the gas-phase dissociation CH2tBu → CH3C(CH)(CH3)2 + H, parent molecule: neopentyl radical | r²SCAN-D4//ωB97X-D3(BJ) (remark: not checked against measurements; a ground state's spin is unsure) | ΔE_diss(0 K): 4.49 eV
aqueous [NiCl3(H2O)3] complex, octahedral coordination, spin doublet | ωB97M-V/SMD//B3LYP-D4 with no outer waters (remark: spin-contaminated) | intrinsic atomic orbital (IAO) charge of the Ni atom: 1.33 e | average IAO charge per Cl ligand: -0.55 e | mean q_IAO per H₂O ligand: 0.10 e | intrinsic atomic orbital (IAO) charge of the most positive hydrogen: 0.439 e | atomic spin population of nickel: 1.21